Computed values

Hf$_{2}$PtNiSn$_{2}$ in R3m, rhombohedral, biaxially strained by -0.75% in the (0001) plane by GGA-PBEsol → volume 19.5 Å³/atom
Cd2SeTe in P3m1 by PBE+D3 → volume 32.1 Å³/atom